AgBr24Cl12Sr12Tl11 [Cm]
functional: r2SCAN+rVV10
density: 4.85 g/cm³
energy above competing phases: 63 meV/atom
cohesive energy: 3.66 eV/atom